Within r2SCAN, BaLaCuO4 (space group I4mm) (remark: without LO-TO splitting) is found to have a top zone-centre optical mode of 552 cm-1.
Within r2SCAN+rVV10, ZnIn2Te3Se (space group P1) (remark: without LO-TO splitting) is found to have a top zone-centre optical mode of 197 cm-1.
Within r2SCAN, Th(HSO4)2(SO4) (space group P-1) (remark: without LO-TO splitting) is found to have a top zone-centre optical mode of 3550 cm-1.
Within r2SCAN, Heusler Ni2ZrIn (space group Fm-3m) (remark: without LO-TO splitting) is found to have a top zone-centre optical mode of 202 cm-1.